DFT results

Crystal, Symmetry, Method, Remark, Result
hexagonal GdZnGe (10-14) surface, P63/mmc, r²SCAN, -, work function 3.85 eV
triclinic CoPd15Se32, P-1, r²SCAN, -, average volume per atom 20.9 Å3/atom
monoclinic MoSb2O6, C2/m, HSE, -, calculated E_gap 2.48 eV
orthorhombic RuTaO4, Cmmm, r²SCAN, the magnetic order is undecided, magnetization M 0.00 Bohr magnetons per atom
monoclinic Zr5Se8, Cm, r2SCAN+rVV10, -, average volume per atom 23.6 Å3/atom
hexagonal Zr2Ga3C4, P63/mmc, r²SCAN, -, calculated E_gap 0.00 eV
tetragonal Cd4BeTe5, I-4, r2SCANh, -, calculated Eg^dir 2.08 eV; theoretical density 5.68 g cm⁻³; decomposition energy ΔEd (compound minus competing phases) 16 meV atom⁻¹
orthorhombic Pr2GaSe, Cmcm, r²SCAN, -, formation enthalpy -1.43 eV atom⁻¹
trigonal La2Pd6Zn, P-3m1, r²SCAN, -, magnetization M 0.00 Bohr magnetons per atom
Zn3Al2SeS5, R3, "G0W0@r2SCAN, before the exciton", -, calculated fundamental gap from G0W0 without electron–hole interaction 3.96 eV
GdCo2Ge2, I4/mmm, r²SCAN, -, average volume per atom 15.7 Å3/atom
monoclinic Nb2OF8, C2/m, r²SCAN, -, formation enthalpy -3.23 eV atom⁻¹